- single F atom adsorbed on monolayer 1T-SnS2: r²SCAN+rVV10 d_min(adatom–S) at the saddle point of the lowest-energy hopping path 2.25 Å, adatom z coordinate at the saddle point of the easiest hop, with the clean surface's topmost atom at z = 0 1.12 Å, net atomic charge from Bader analysis at the saddle of the easiest hop -0.51 e, absolute Hirshfeld spin moment of the adatom at the saddle point of the easiest hop 0.36 μ_B
- a single Si adatom on monolayer WS2: r²SCAN+rVV10 d_min(adatom–S) at the saddle point of the lowest-energy hopping path 2.24 Å, adatom z coordinate at the saddle point of the easiest hop, with the clean surface's topmost atom at z = 0 1.84 Å, net atomic charge from Bader analysis at the saddle of the easiest hop 0.64 e, absolute Hirshfeld spin moment of the adatom at the saddle point of the easiest hop 0.19 μ_B
- single Pt atom adsorbed on monolayer 1T-ZrS2: r²SCAN+rVV10 d_min(adatom–S) at the saddle point of the lowest-energy hopping path 2.23 Å, adatom z coordinate at the saddle point of the easiest hop, with the clean surface's topmost atom at z = 0 0.24 Å, net atomic charge from Bader analysis at the saddle of the easiest hop -0.23 e, absolute Hirshfeld spin moment of the adatom at the saddle point of the easiest hop 0.00 μ_B